{"formula": "Ta₂IrCo₅", "sg": "Amm2", "xc": "r2SCAN+rVV10", "cell volume per atom [Å³ per atom]": 12.2}
{"formula": "Zr₃NbAl₂C₂", "sg": "P3m1", "xc": "PBEsol", "cell volume per atom [Å³ per atom]": 16.2}